DFT results

| formula | case | method | remark | result |
|---|---|---|---|---|
| amorphous In-Ga-Zn oxide (In:Ga:Zn = 3:1:2) | O atom (neighbours Zn at 1.97 Å (which has 3 O), Zn at 2.00 Å (4 O), Zn at 2.09 Å (4 O), In at 2.10 Å (5 O); 2.43 Å from the defect) at an O vacancy (charge 0; the missing O was bonded to 2 In and 2 Zn; nearest metals Zn at 1.7 Å, In at 2.0 Å, Zn at 2.3 Å, In at 2.5 Å and In at 3.2 Å) | LAK ΔSCF on r²SCAN geometries | not checked against measurements; a learned potential made the glass; it may ionize in a larger cell | O 1s binding energy relative to the average for oxygen in the defect-free film 0.24 eV |
| α-cristobalite SiO2(101) with 4.9 single silanols per nm² | O atom (in C9H17HfN2O3; bonded to 2 O) of the adsorbed product of the step O-Hf(C5H5)(NMe2)2* + O3 → O-Hf(C5H5)(NMe2)(NMeCH2-OOOH)* (earlier: HfCp(NMe2)3 binds at O-H and loses NMe2 as HNMe2), coverage 0.61 per nm² | r²SCAN ΔSCF on r²SCAN+rVV10 geometries | not checked against measurements; the product may have lower forms; less sure, as electrons probably drifted into a level that the hole pulls down | core-level O 1s binding-energy shift (relative to O bonded to 2 O in gaseous O3) -6.60 eV; final-state (screening) part of the O 1s shift (relative to O bonded to 2 O in gaseous O3) -2.19 eV |
| amorphous InGaZn4O7 capped with amorphous Al2O3 | O atom (bonded to 1 H at 0.97 Å and 2 Al at 1.83 to 1.91 Å; bonded to the added H; 2.6 Å into the amorphous Al2O3 from the interface) at an O vacancy with added 2 H (charge +2; 1.2 Å into the amorphous Al2O3 from the interface) in a stack | PBEsol ΔSCF on HSE06 geometries | atoms' shifts narrowly missed their lab check; one small model of the interface; includes a wider rearrangement of the stack; includes this model's interface dipole | O 1s core-electron binding energy shift (ΔCEBE), zeroed at the interior average of the amorphous InGaZn4O7 film without the defect 2.32 eV; initial-state contribution to the O 1s core-level shift relative to the mean line position inside defect-free amorphous InGaZn4O7 0.63 eV; core-hole screening part of the oxygen 1s XPS peak shift from the mean position inside the defect-free amorphous InGaZn4O7 layer 1.69 eV |
| clean m-HfO2(-111) | O atom (bonded to H and C, and to Hf of the surface) of intact adsorbed HCOOH, coverage 0.76 per nm² | PBEsol ΔSCF on r²SCAN+rVV10 geometries | not checked against measurements; at best metastable, as a reacted form is lower | O 1s BE shift (ref. O bound to H and C in HCOOH gas) -2.50 eV |
| amorphous In-Ga oxide (In:Ga = 3:1) | O atom (of a hydroxyl; neighbours In at 2.13 Å (which has 6 O), Ga at 2.20 Å (5 O), In at 2.25 Å (5 O); H at 0.972 Å; 0.97 Å from the defect) at interstitial H (charge +1; as a hydroxyl; nearest metals In at 2.8 Å, Ga at 2.9 Å, In at 2.9 Å, In at 3.1 Å and In at 3.1 Å) | r²SCAN ΔSCF | a learned potential made the glass; includes a lasting rearrangement of the glass; without the cell's charged background, about 0.2 eV higher per unit of positive charge | O 1s binding energy relative to the average for oxygen in the defect-free film 1.56 eV |
| amorphous InGaZnO4 of low density (5.53 g/cm³) | O atom (of a hydroxyl; neighbours Zn at 1.98 Å (which has 4 O), In at 2.15 Å (5 O), In at 2.49 Å (6 O); H at 1.020 Å; 1.02 Å from the defect) at interstitial H (charge +1; as a hydroxyl; nearest metals Zn at 2.3 Å, Ga at 2.5 Å, In at 2.6 Å, Zn at 2.8 Å and In at 2.9 Å) | HSE06 ΔSCF on r²SCAN geometries | a learned potential made the glass; without the cell's charged background, about 0.2 eV higher per unit of positive charge | O 1s binding energy relative to the average for oxygen in the defect-free film 1.30 eV |
| In-Ga-O in the amorphous phase (In:Ga at. ratio 1:1) | O atom (of a hydroxyl; neighbours Ga at 1.93 Å (which has 5 O), In at 2.12 Å (5 O); H at 0.993 Å; 0.99 Å from the defect) at interstitial H (charge +1; as a hydroxyl; nearest metals Ga at 2.4 Å, In at 2.6 Å, In at 2.6 Å, In at 2.9 Å and In at 3.2 Å) | r²SCAN ΔSCF | a learned potential made the glass; without the cell's charged background, about 0.2 eV higher per unit of positive charge | O 1s binding energy relative to the average for oxygen in the defect-free film 1.67 eV |
| clean RuAl(110) slab | O atom (bonded to C, and to Ru of the surface; one of 3 alike) of intact adsorbed tricarbonyl(1,3-cyclohexadiene)ruthenium, coverage 1.00 per nm² | PBEsol ΔSCF on r²SCAN+rVV10 geometries | not checked against measurements | core-level O 1s binding-energy shift (relative to O bonded to C in gaseous Ru(chd)(CO)3, after adding the adsorbate-free surface's work function) -3.29 eV |
| In-Ga-O in the amorphous phase (In:Ga at. ratio 1:5) | O atom (of a hydroxyl; neighbours Ga at 1.91 Å (which has 4 O), Ga at 1.97 Å (5 O); H at 0.999 Å; 1.0 Å from the defect) at interstitial H (charge +1; as a hydroxyl; nearest metals Ga at 2.3 Å, Ga at 2.4 Å, Ga at 2.5 Å, In at 3.1 Å and In at 3.2 Å) | HSE06 ΔSCF on r²SCAN geometries | a learned potential made the glass; without the cell's charged background, about 0.2 eV higher per unit of positive charge | O 1s binding energy relative to the average for oxygen in the defect-free film 1.61 eV |
| amorphous Ga-Zn oxide (Ga:Zn = 1:5) | O atom (of a hydroxyl; neighbours Zn at 1.94 Å (which has 4 O), Zn at 2.05 Å (4 O), Zn at 2.07 Å (4 O); H at 1.003 Å; 1.0 Å from the defect) at interstitial H (charge +1; as a hydroxyl; nearest metals Zn at 2.4 Å, Zn at 2.4 Å, Zn at 2.6 Å, Zn at 2.8 Å and Zn at 2.8 Å) | HSE06 ΔSCF on r²SCAN geometries | a learned potential made the glass; includes a lasting rearrangement of the glass; without the cell's charged background, about 0.2 eV higher per unit of positive charge | O 1s binding energy relative to the average for oxygen in the defect-free film 1.62 eV |
| a-In–Ga–Zn–O with cation ratio In:Ga:Zn = 1:1:2 | O atom (neighbours Ga at 1.89 Å (which has 4 O), Zn at 1.97 Å (4 O), Zn at 2.01 Å (4 O), Zn at 2.04 Å (4 O); 2.21 Å from the defect) at an O vacancy (charge +2; the missing O was bonded to 2 Ga and 1 Zn; nearest metals Ga at 1.7 Å, Zn at 1.9 Å, Ga at 1.9 Å, Zn at 3.3 Å and In at 3.3 Å) | HSE06 ΔSCF on r²SCAN geometries | not checked against measurements; a learned potential made the glass; the structure isn't a minimum in HSE06; includes a lasting rearrangement of the glass; without the cell's charged background, about 0.2 eV higher per unit of positive charge | O 1s binding energy relative to the average for oxygen in the defect-free film 0.98 eV |
| (001)Si/Al2O3 structure | O atom (bonded to 3 Al at 1.77 to 1.94 Å; 2.7 Å into the amorphous Al2O3 from the interface) in a stack | PBEsol ΔSCF on HSE06 geometries | atoms' shifts narrowly missed their lab check; one small model of the interface | oxygen 1s binding energy minus its average over the interior of the amorphous Al2O3 layer -0.41 eV; O 1s BE shift due to initial-state effects, relative to the average BE inside the a-Al2O3 layer -0.24 eV; screening contribution to the O 1s binding energy shift relative to the average in the amorphous Al2O3 interior -0.17 eV |